Simulation summary

compound; functional; remark; defect segregation energy, E_seg, from the RhAl bulk to the boundary (negative for attraction) [eV]
diffusion of the substitutional S–V_Rh complex along the [1-10]-axis Σ3 (111) symmetric tilt grain boundary of RhAl (CsCl type); PBEsol; not checked against measurements; -1.79